Computed values

## Ba7Ge4Te5 (Pm)
r2SCAN results
total magnetic moment per atom: 0.0 μ_B/atom

## Al5O13Ti3 (P-1)
BEEF-vdW results
remark: the magnetic order is undecided
total magnetic moment per atom: 0.0 μ_B/atom

## Ba5Nb2O10 (Cmc21)
r2SCAN results
total magnetic moment per atom: 0.0 μ_B/atom

## BeCaS6Si2 (P4/nbm)
r2SCAN+rVV10 results
total magnetic moment per atom: 0.0 μ_B/atom

## AlCo2Y (Pmma)
r2SCAN results
remark: the magnetic order is undecided
total magnetic moment per atom: 0.8 μ_B/atom

## Ag6O8Re2STe (P21)
r2SCAN results
total magnetic moment per atom: 0.0 μ_B/atom

## Y4Rh3Pt9 (R-3)
r2SCAN results
total magnetic moment per atom: 0.0 μ_B/atom

## Rh2GeSb (Pmc21)
r2SCAN results
total magnetic moment per atom: 0.0 μ_B/atom

## CuO4Tc (P3121)
r2SCAN results
total magnetic moment per atom: 0.0 μ_B/atom

## Rh2SrTh (Pmmn)
r2SCAN results
total magnetic moment per atom: 0.0 μ_B/atom

## Li3Ga3SiTe4Se4 (P2)
r2SCAN+rVV10 results
total magnetic moment per atom: 0.0 μ_B/atom

## Al4Cu4Mg7Se16Tl (P2)
r2SCAN results
total magnetic moment per atom: 0.0 μ_B/atom

## ReTa (Pm-3m)
r2SCAN+rVV10 results
total magnetic moment per atom: 0.0 μ_B/atom

## C8Hf9Hg5 (C2/m)
r2SCAN results
total magnetic moment per atom: 0.0 μ_B/atom

## Y4ZrN5 (I4/m)
r2SCAN results
total magnetic moment per atom: 0.0 μ_B/atom

## Gd3I3KNO2 (C2/m)
r2SCAN+rVV10 results
total magnetic moment per atom: 0.0 μ_B/atom